Computed values

boron triiodide (BI$_{3}$) (space group P6$_{3}$/m), pressure: 8 GPa | TASK | hole mass (harmonic mean over directions) 0.547 m_e
Mg$_{2}$SbAs$_{3}$ (space group Cmc2$_{1}$) | PBEsol | hole mass (harmonic mean over directions) 0.272 m_e | shear modulus (Hill average) 15.85 GPa | Young's modulus (Hill average) 42.77 GPa | Poisson's ratio (Hill average) 0.349 | longitudinal speed of sound in a polycrystal 4.145 km/s